We ran G0W0 with spin-orbit coupling on orthorhombic HgSTe2Zn2 [Cmc21] and found that its computed electronic band gap is 1.61 eV. We ran r2SCAN on monoclinic CaO6Sr5 [C2/m] and found that its bulk modulus B0 is 96 GPa.